TiMo7 (P4/mmm), Vac_Mo^0 (site 4 of 4), 32-atom cell, Ti-rich; DFT (r2SCAN); E_form: 3.51 eV
BaIrRhB2 (I-4m2), Ba_i^0, 25-atom cell, from the pure elements; hybrid DFT (HSE06) (remark: doubtful: it includes the strain energy of another functional's geometry); E_form: 4.25 eV
MgPb2SnTe4 (P2/m), Mg_i^0, 32-atom cell, from the pure elements; DFT (r2SCAN) (remark: doubtful); E_form: 1.18 eV
sodium orthothioborate (C2/c), Vac_B^0, 28-atom cell, from the pure elements; vdW-DF-cx (remark: doubtful: it includes the strain energy of another functional's geometry); E_form: 2.80 eV
BaLaAl2O6 (Fm-3m), neutral La vacancy, 40-atom cell, from the pure elements; MS-B86bl (remark: doubtful: it includes the strain energy of another functional's geometry); E_form: 12.23 eV
ordered Sr0.5Ca0.5Y2S4 (R3m), Vac_Y^0 (4-fold site), 28-atom cell, from the pure elements; DFT (PBEsol) (remark: doubtful: the cells may differ in a second way, such as a distortion that only some of them made, so their differences needn't come from the stated change); E_form: 7.16 eV
InGaF6 (P-31c), neutral F vacancy, 48-atom cell, from the pure elements; optB88-vdW (remark: doubtful: it includes the strain energy of another functional's geometry); E_form: 4.87 eV
ScPd2AgGa2 (P-3m1), Vac_Pd^0, 36-atom cell, from the pure elements; hybrid DFT (HSE06) (remark: doubtful: it includes the strain energy of another functional's geometry); E_form: 2.01 eV